compound & space group & theory & remark & intrinsic σ/τ at 300 K [×10¹⁸ per Ω m s] & intrinsic σ/τ at 600 K [×10¹⁸ per Ω m s] & intrinsic σ/τ at 900 K [×10¹⁸ per Ω m s] \\
\hline
TaCoGe & Pnma & r²SCAN with spin–orbit coupling & The undoped crystal's own electrons and holes change the coefficient by 10 μV/K or more up to 10²¹ per cm³ at 300 K, up to 10²¹ at 600 K and up to 10²¹ at 900 K, and the second set's often at heavier doping and lower temperature too. Those values, of which some even have their sign reversed, hang on the overlap, and on giving electrons and holes the same relaxation time. HSE06 gives these bands no gap & 28 & 34 & 40 \\
BiSbTe$_{3}$ & P2/m & r²SCAN with spin–orbit coupling & The undoped crystal's own electrons and holes change the coefficient by 10 μV/K or more up to 10¹⁹ per cm³ at 300 K, up to 10²⁰ at 600 K and up to 10²⁰ at 900 K, and the second set's often at heavier doping and lower temperature too. Those values hang on the gap, and on giving electrons and holes the same relaxation time. r2SCAN usually makes a gap too narrow. HSE06 gives these bands a gap of 0.12 eV & 0.48 & 3.3 & 7.3 \\